{"formula": "amorphous In-Ga-Zn oxide (In:Ga:Zn = 5:1:6)", "case": "Zn atom (bonded to 4 O; 3.17 Å from the defect) at an O vacancy (charge +2; the missing O was bonded to 2 In and 2 Zn; nearest metals In at 2.2 Å, Zn at 2.5 Å, Zn at 2.5 Å, Zn at 2.9 Å and Zn at 3.2 Å)", "xc": "r2SCAN meta-GGA", "remark": "not checked against measurements; a learned potential made the glass; includes a lasting rearrangement of the glass; without the cell's charged background, about 0.2 eV higher per unit of positive charge; with the core hole its sign may differ", "initial-state Zn 1s binding-energy shift (relative to its element's mean in the defect-free film) [eV]": -0.08, "initial-state Zn 1s binding-energy shift (relative to the same atom without the defect) [eV]": -0.05}